compound  space group  functional  remark  mixing energy relative to TiAlBr6 and TiAlCl6 in the R-3 structure [meV/atom]
TiAlBrCl5  P1  MACE-MPA-0 (machine-learned potential)  doubtful: the cells may differ in a second way, such as a distortion that only some of them made, so their differences needn't come from the stated change  5.893